r²SCAN+rVV10 run on K2CaNpSe4 (P2/m) finished: net magnetization = 0.38 μB per atom
r²SCAN+rVV10 run on Rb3CaPu2S6 (C2/m) finished: net magnetization = 0.75 μB per atom
r²SCAN run on CrRhAs (P-62m) finished: net magnetization = 0.00 μB per atom
r²SCAN run on K2Np3O8(SeO3)2 (P-1) finished: net magnetization = 0.00 μB per atom
r²SCAN+U run on Ba2Ce2O5 (C2/m) finished: net magnetization = 0.00 μB per atom
r²SCAN+U run on Ba3GdFe2O9 (P3m1) finished: net magnetization = 0.53 μB per atom
r²SCAN run on Sc2InAl (Pmmm) finished: net magnetization = 0.00 μB per atom
r²SCAN run on Sr5Ga3 (I4/mcm) finished: net magnetization = 0.07 μB per atom
r²SCAN+U+rVV10 run on Tl3CrBr6 (P21/c) finished: net magnetization = 0.30 μB per atom
r²SCAN run on WFe2Pt (I-4m2) finished: net magnetization = 0.96 μB per atom
r²SCAN run on TaNi4 (I4/m) finished: net magnetization = 0.07 μB per atom
r²SCAN run on NiPd3Cu4 (Immm) finished: net magnetization = 0.10 μB per atom
r²SCAN+U run on Ba2V3F10 (C2/m) finished: net magnetization = 0.00 μB per atom
r²SCAN run on Y5Ga2Ge2 (Cmce) finished: net magnetization = 0.00 μB per atom
r²SCAN run on AgCuF5 (P-1) finished: net magnetization = 0.00 μB per atom
r²SCAN run on LaCoPd2Ga4 (R-3m) finished: net magnetization = 0.00 μB per atom
r²SCAN run on Cu2MnTi3Se8 (R-3m) finished: net magnetization = 0.35 μB per atom
r²SCAN+U run on Pu(SeO3)2 (P21/c) finished: net magnetization = 0.44 μB per atom
r²SCAN+U run on Li4NiSbO6 (C2) finished: net magnetization = 0.00 μB per atom
r²SCAN run on Ni6RhPt3 (P21/m) finished: net magnetization = 0.74 μB per atom
r²SCAN run on Ta8O13(SO4)8 (R-3) finished: net magnetization = 0.03 μB per atom
r²SCAN+U run on Fe2OF3 (C2) finished: net magnetization = 0.17 μB per atom
r²SCAN run on Ba4Sr2Pd (C2/m) finished: net magnetization = 0.00 μB per atom
r²SCAN+rVV10 run on Cs2Y2NpS6 (C2/m) finished: net magnetization = 0.00 μB per atom